{"formula": "Bi-doped 4H-SiC (P6₃mc, 1.56% of Si sites substituted, 7.6×10²⁰ cm⁻³)", "case": "uncharged dopants in a regular array, each on a quasi-cubic site next to 4 carbon atoms, r2SCAN lattice as before doping, 3m symmetry at the dopant, SOC ignored", "xc": "LAK on r²SCAN geometries", "remark": "not checked against measurements; another form is close in energy, and other methods may prefer it", "share of the conduction band edge on Bi [%]": 2.5, "spin splitting of the conduction band edge (minority minus majority) [eV]": 0.006}
{"formula": "diamond cubic Si", "case": "Al_Si–O_i pair, charge 0, spin 1/2, about Cs symmetry, nucleus: O with 1 Si at 1.61 Å and 1 Al at 1.69 Å, part of the defect, 2.86 Å from the atom with the most spin", "xc": "r²SCAN on HSE06 geometries", "remark": "this charge is never the stable one; probably depends on the cell's size; sensitive to the k-mesh; rough, as it's sensitive to the k-mesh; in a test radical the isotropic part was over 25% off the all-electron value", "isotropic ¹⁷O hyperfine coupling a [MHz]": -16.6, "axial ¹⁷O hyperfine coupling b (A∥ = a + 2b) [MHz]": -2.84}
{"formula": "hydroxylated (-111) surface of monoclinic HfO2 with 2.3 terminal and 2.3 bridging OH groups per nm²", "case": "surface Hf atom (bonded to 6 O, and to O of the adsorbate; 1.6 Å below the adsorbate-free surface's top heavy atom) beside intact adsorbed SiMe3(OEt), at a coverage of 0.76/nm²", "xc": "PBEsol ΔSCF on r²SCAN+rVV10 geometries", "remark": "its lab check passed, but had no case like this; its calibration, in a metal, may not carry over; less sure for a transition metal in a compound", "core-level Hf 4f7/2 binding energy (from the vacuum level of the adsorbate-free surface, calibrated to one measured line) [eV]": 21.28}
{"formula": "L12 Ni3Ge", "xc": "r²SCAN", "lattice constant a [Å]": 3.532, "expt.": "a = 3.56 Å (L1_2)"}
{"formula": "aqueous conversion of [Cd(C3H4N2)(H2O)5]²⁺ (octahedral, singlet, ligand bound by 1 ring N, protonated at ring N) to [Cd(C3H4N2)(H2O)6]²⁺ (pentagonal bipyramidal, singlet, ligand bound by 1 ring N, protonated at ring N)", "case": "balanced by liquid water; ligand, in any protonation state: pyrazole", "xc": "LC-ωPBE-D3(BJ)/SMD//B3LYP-D4 with no outer waters", "remark": "not checked against measurements", "standard Gibbs energy change at 25 °C [kJ/mol]": 13.9}
{"formula": "amorphous InGaZnO4 with a low mass density of 5.53 g cm⁻³", "case": "O atom (bonded to 2 In and 1 Zn; to 3 In and 1 Zn without the defect; 2.39 Å from the defect) at an O vacancy holding one H (charge -1; as H on metal; the missing O was bonded to 3 In and 1 Ga; nearest metals Ga at 2.0 Å, In at 2.2 Å, In at 2.3 Å, In at 2.7 Å and In at 3.0 Å)", "xc": "r²SCAN", "remark": "not checked against measurements; a learned potential made the glass; metals trap two of the electrons, and in HSE06 such forms are almost never as stable as charge +1; without the cell's charged background, about 0.2 eV higher per unit of positive charge; with the core hole its sign may differ", "initial-state O 1s binding-energy shift (relative to its element's mean in the defect-free film) [eV]": -0.15, "initial-state O 1s binding-energy shift (relative to the same atom without the defect) [eV]": 0.07}
{"formula": "Si substituting for Mo at the metastable form of the coincidence interface of tetragonal MoSi2(110) with O-terminated α-quartz SiO2(0001)", "case": "Mo replaced by an antisite 0.5 Å from the interface, coverage one antisite per 1.59 nm², 9 and 7 surface cells matched, relative rotation 19°, SiO2 strained 4.4% and 4%", "xc": "r²SCAN", "remark": "not checked against measurements; an idealized interface, with no sites tried inside the SiO2; the partner has distorted; the clean interface may be only metastable; the host has moments that may be an artifact", "segregation energy from a substitutional site in bulk MoSi2 (negative if bound) [eV]": -6.10}
{"formula": "CO adsorbed on α-cristobalite SiO2(101) with 4.9 Si-CH3 per nm²", "case": "coverage 0.61 per nm², reacted: C2H3O (with CH3 from the surface, on Si)", "xc": "ωB97M-V//r²SCAN+rVV10", "remark": "not checked against measurements; other products may be lower", "reactive adsorption energy from the gas (negative if exothermic) [eV]": 0.16}
{"formula": "gaseous AlH(AsH3)", "case": "name: (arsine)hydridoaluminium", "xc": "binary-encounter-Bethe (BEB) theory on Hartree-Fock orbitals with an ωB97M-V threshold", "remark": "not checked against measurements", "electron-impact ionization rate coefficient (Maxwellian electrons, kT = 2 eV) [m³/s]": 1.4e-15, "electron-impact ionization rate coefficient (Maxwellian electrons, kT = 3 eV) [m³/s]": 6.7e-15, "electron-impact ionization rate coefficient (Maxwellian electrons, kT = 5 eV) [m³/s]": 2.9e-14, "electron-impact ionization rate coefficient (Maxwellian electrons, kT = 10 eV) [m³/s]": 1e-13}
{"formula": "W(110)/m-HfO2(010)/W(110) stack with 5.6 extra O atoms per nm²", "case": "O atom (bonded to 1 Al at 1.87 Å, 2 Hf at 2.06 to 2.15 Å and 1 W at 2.59 Å; bonded to the added Al; 1.7 Å into the monoclinic HfO2(010) from the electrode's outer plane) at Al on W's site (in the electrode's outer plane) in a stack", "xc": "r²SCAN ΔSCF", "remark": "atoms' shifts narrowly missed their lab check; one small model of the interface; the oxide's binding energies are probably too high", "core-level O 1s binding energy (from the Fermi level, calibrated to one measured line) [eV]": 530.80}
{"formula": "fcc Rh(100) with an ordered (1×1) O monolayer", "case": "primitive surface mesh", "xc": "PBEsol + Boltzmann transport", "remark": "the same calculation in r2SCAN missed its lab check; the layer's order was imposed; the layer has no moiré or disorder to scatter from", "diffuseness 1 - p of electron scattering (share of drift momentum lost, 0 if specular)": 0.339, "added resistivity times thickness per surface of a thick film [μΩ cm nm]": 2.27}
{"formula": "gaseous Mg(OH)(OiPr)⁻", "case": "doublet, anion of: hydroxo(isopropoxo)magnesium", "xc": "ωB97X-D3(BJ)", "Hirshfeld charge on the Mg atom [e]": 0.04, "Hirshfeld charge on the hydroxo ligand [e]": -0.47, "Hirshfeld charge on the isopropoxo ligand [e]": -0.56, "Hirshfeld spin population on the Mg atom": 0.90, "Hirshfeld spin population on the hydroxo ligand": 0.06, "Hirshfeld spin population on the isopropoxo ligand": 0.04}
{"formula": "Pca2₁ ZrO2:N (3.12% anion-site substitution, 1.56% of O sites vacant for charge compensation)", "case": "(111) film under 0% biaxial epitaxial strain, Zr32O61N2 cell", "xc": "GGA-PBEsol", "remark": "not checked against measurements", "lattice constant a [Å]": 5.251, "lattice constant b [Å]": 5.062, "lattice constant c [Å]": 5.084}
{"formula": "manganese–nickel neutral-atom pair in isolation", "case": "for the lowest-energy unrestricted determinant found", "xc": "scalar-relativistic CCSD(T)", "remark": "unlike r2SCAN's", "net number of unpaired spins (1.2 Å apart)": 1, "net number of unpaired spins (2 Å apart)": 7}
{"formula": "gaseous RhF", "case": "name: rhodium monofluoride", "xc": "PBE0-D3(BJ)//ωB97X-D3(BJ)", "remark": "not checked against measurements; a ground state's spin is unsure", "adiabatic electron affinity [eV]": 1.28}
{"formula": "F_O in amorphous In-Ga-Zn-O (In:Ga:Zn = 4:1:1)", "case": "in place of an O atom that had three In neighbors at 2.11, 2.11 and 2.11 Å, Fermi level at the bottom of the conduction band, with 1/2 F2 and 1/2 O2 as references", "xc": "HSE06 (relaxed in HSE06)", "remark": "a learned potential made the glass; not checked against measurements; one site in one model; may include the glass's own relaxation", "formation energy (charge +1) [eV]": -1.10, "formation energy (charge -1) [eV]": 0.68}
{"formula": "Ge-I", "case": "S_Ge center, N↑ − N↓ equivalent to 0 μB at q = +2 and 1 μB at q = +1", "xc": "HISS", "remark": "such values missed their lab check", "relaxation energy (charge +2, from the geometry of charge +1) [eV]": 0.03, "Huang Rhys factor (charge +2, from the geometry of charge +1)": 1.3, "effective phonon energy (charge +2, along the +2/+1 configuration coordinate) [meV]": 21, "relaxation energy (charge +1, from the geometry of charge +2) [eV]": 0.03, "Huang Rhys factor (charge +1, from the geometry of charge +2)": 1.3, "effective phonon energy (charge +1, along the +2/+1 configuration coordinate) [meV]": 21}
{"formula": "gas-phase dissociative ionization e⁻ + IrCp(C2H4)2 → IrCp(C2H4)⁺ + C2H4 + 2 e⁻", "xc": "r²SCAN-D4//ωB97X-D3(BJ)", "remark": "not checked against measurements", "thermochemical threshold energy at 0 K [eV]": 9.00}
{"formula": "In2O3 in the amorphous phase", "case": "In atom (neighbours O at 2.04, 2.10, 2.13 and 2.25 Å; nearest metal In at 3.13 Å; 3.85 Å from the defect) at an O vacancy (charge +2; the missing O was bonded to 4 In; nearest metals In at 2.1 Å, In at 2.2 Å, In at 2.3 Å, In at 2.7 Å and In at 3.5 Å)", "xc": "HSE06 on r²SCAN geometries", "remark": "such values missed their lab check, which had only other elements; a learned potential made the glass; the structure isn't a minimum in HSE06; includes a lasting rearrangement of the glass", "quadrupole coupling C_Q of ¹¹⁵In [MHz]": -388, "field-gradient asymmetry η": 0.76}
{"formula": "one Rh adatom on free-standing monolayer h-BN with a tetravacancy (one N and its three neighbours removed) whose 6 rim atoms each hold one H", "case": "initial adsorption site, periodic layer of 74 atoms per supercell", "xc": "r²SCAN+rVV10", "highest filled level relative to the vacuum (on the atom's side) [eV]": -4.25, "lowest empty level relative to the vacuum (on the atom's side) [eV]": -2.96}
{"formula": "amorphous mixed oxide of indium, gallium and zinc in the atomic proportions 1:1:4", "case": "O atom (bonded to 2 In and 2 Zn; to 1 In, 1 Ga and 2 Zn without the defect; 2.52 Å from the defect) at interstitial H (charge -1; as H on metal; nearest metals Ga at 1.5 Å, In at 2.3 Å, Zn at 2.5 Å, Zn at 2.5 Å and Zn at 3.1 Å)", "xc": "r²SCAN", "remark": "such values missed their lab check; a learned potential made the glass; usually not the lowest form at this charge; includes a lasting rearrangement of the glass", "quadrupole coupling C_Q of ¹⁷O [MHz]": 1.82, "field-gradient asymmetry η": 0.53}
{"formula": "4H-SiC", "sg": "P6_3mc, no. 186", "case": "Be_C center, k configuration on the C sublattice, M(q = 0) = 2 μ_B, M(q = -1) = 1 μ_B", "xc": "DD-r²SCAN", "remark": "the same atoms are lower as another defect; the spin is unsure; such values missed their lab check", "vertical emission energy if radiative (electron capture at charge 0) [eV]": 1.24, "vertical photoionization energy (electron release from charge -1) [eV]": 2.14, "vertical emission energy if radiative (hole capture at charge -1) [eV]": 1.37, "vertical photoionization energy (hole release from charge 0) [eV]": 2.26}
{"formula": "TiSi", "sg": "Pnma, no. 62", "case": "v_Ti center", "xc": "r²SCAN + transition-state theory with r²SCAN vibrations", "remark": "this method missed its lab check on diffusion in compounds", "log10 of the defect's own diffusion coefficient in cm²/s at 300 °C (along b)": -27.9}
{"formula": "van der Waals heterostructure of monolayer HfS2 on polar monolayer Ga2S3 (α-In2Se3 structure)", "case": "1×1 top layer, 1×1 polar bottom layer strained to fit, its intrinsic dipole pointing to HfS2 above its fourfold side", "xc": "rev-vdW-DF2", "remark": "not checked against measurements", "valence band offset (HfS2's edge minus the polar layer's) [eV]": -0.938, "valence band edge of HfS2 relative to the vacuum below the polar layer [eV]": -7.898, "conduction band edge of HfS2 relative to the vacuum below the polar layer [eV]": -6.728}